Calculated properties

## Rb₃Y₁₈Sn₄Se₁₇ (space group C2/m), temperature: 1200
PET-MAD results
difference between the highest and lowest coefficients of linear thermal expansion along the lattice axes over 300–1200 K, from molecular dynamics with a universal machine-learning interatomic potential: 2.4 ppm/K

## Pt₂Sb₃Te (space group P2₁), temperature: 1200
PET-MAD results
difference between the highest and lowest coefficients of linear thermal expansion along the lattice axes over 300–1200 K, from molecular dynamics with a universal machine-learning interatomic potential: 0.5 ppm/K

## Lu₆Os₆Ga₁₆Si (space group Fm-3m), temperature: 1200
PET-MAD results
difference between the highest and lowest coefficients of linear thermal expansion along the lattice axes over 300–1200 K, from molecular dynamics with a universal machine-learning interatomic potential: 0.0 ppm/K